crystal & space group & theory & remark & net magnetic moment μ [μ_B/atom] \\
\hline
B$_{13}$N$_{11}$ & C2/m, No. 12 & r2SCAN & - & 0.00 \\
Li$_2$MnHfO$_4$ & I$\bar{4}$m2, No. 119 & r²SCAN+U & - & 0.00 \\
FeIn2SnO6 & Ibca & r²SCAN+U & - & 0.00 \\
SrLaPt$_2$ & Amm2, No. 38 & r2SCAN & - & 0.00 \\
2H-CuScO$_2$ & - & r2SCAN & - & 0.00 \\
NaLiTa7C6N2 & P3m1 & r2SCAN & - & 0.00 \\
LiZrTiTaC$_2$S$_2$ & R3m, No. 160 & PBEsol & - & 0.00 \\
CsAlTe2 & C2/c & r2SCAN & - & 0.00 \\
Na2BiSbSe4 & P2/m & r2SCAN & - & 0.00 \\
Tl3PS4 & Pnma & r²SCAN+rVV10 & - & 0.00 \\
Sc4Ti3ReN8 & R-3m & r2SCAN & - & 0.00 \\
TiNF & P4/mmm, No. 123 & r²SCAN+rVV10 & - & 0.00 \\
InGa$_3$Sb$_3$As & P6$_3$mc, No. 186 & r²SCAN+rVV10 & - & 0.00 \\
Ca$_2$Hf$_3$C$_3$O$_2$ & I4/mmm, No. 139 & r2SCAN & - & 0.00 \\
1:2 ordered perovskite Ba$_3$ZnTa$_2$O$_9$ & - & HSE06 & - & 0.00 \\
K2HfMo2O9 & P42/m & r²SCAN+U+rVV10 & - & 0.00 \\
wurtzite AlN & P63mc & HSE06 & - & 0.00 \\
CaAg$_5$Al$_7$ & Imm2, No. 44 & r2SCAN & - & 0.00 \\
LaB$_2$C & Pbam, No. 55 & r2SCAN & - & 0.00 \\
Ho$_2$Si$_2$O$_7$ & P2$_1$/c, No. 14 & r2SCAN & 4f moments left out & 0.00 \\
BaTbCuSeS2 & Pnma & HSE06 & 4f moments left out & 0.00 \\
AgTe & F$\bar{4}$3m, No. 216 & r2SCAN & - & 0.00 \\
Y$_3$C$_4$I$_2$ & C2/m, No. 12 & rev-vdW-DF2 & - & 0.00 \\
CuSc3GeS7 & R-3 & r2SCAN & - & 0.00 \\